Simulation summary

In2AlP3 (I-4m2) by GFN1-xTB (tight binding) => volume 24.6 Å³ per atom
Mg2CdZn3O6 (P3m1), +2% (0001) biaxial strain by PBE => volume 13.3 Å³ per atom